DFT results

## ordered ZrSn0.5Si1.5 (C222_1, no. 20)
r2SCAN results
incompressibility: 121 GPa

## MgSeO3 (R-3, no. 148)
r2SCAN results
incompressibility: 74 GPa

## Rb3Cd7 (Cmmm, no. 65)
r2SCAN results
incompressibility: 21 GPa

## NaZn2InTe4 (I-4, no. 82)
r2SCAN+rVV10 results
incompressibility: 39 GPa

## orthorhombic LaLuO3
r2SCAN results
incompressibility: 155 GPa

## TaCo3Ga2 (P-3m1)
r2SCAN+rVV10 results
incompressibility: 211 GPa

## BiHg2I2 (P2_1/c, no. 14)
r2SCAN+rVV10 results
incompressibility: 17 GPa

## BaGa2B2O7 (Cmcm, no. 63)
r2SCAN results
incompressibility: 89 GPa

## ZrB (R-3m, no. 166)
r2SCAN+D4 results
incompressibility: 159 GPa

## K2SeS2 (Cmc2_1, no. 36)
r2SCAN+rVV10 results
incompressibility: 22 GPa

## Ba2AuIn5 (Cmcm, no. 63)
r2SCAN results
incompressibility: 41 GPa

## Ti2VPd (P4/mmm, no. 123)
r2SCAN results
incompressibility: 141 GPa